## CoNi$_{2}$Si$_{6}$ (Immm)
PBEsol+SOC results
DOS within ~0.2 eV of E$_{F}$: 0.149 states/eV per atom